| compound | space group | case | theory | root-mean-square displacement of the atoms from their lattice sites [Å] | largest principal strain against the perfect crystal at equal volume (in any cell, uncertain by up to 2 points) [%] |
|---|---|---|---|---|---|
| titanium mononitride | Fm-3m, #225 | ruthenium atoms randomly occupying titanium lattice sites, 2.9 per 100 lattice sites, or 6% of the Ti sites | PBEsol | 0.04 | 0.2 |
| W | Im-3m | randomly placed Mg atoms on W sites, 6.0 per 100 lattice sites | PBEsol | 0.04 | 0.1 |
| TiSi2 | Fddd | randomly placed Mg atoms on Ti sites, 2.9 per 100 lattice sites, or 9% of the Ti sites | PBEsol | 0.05 | 0.3 |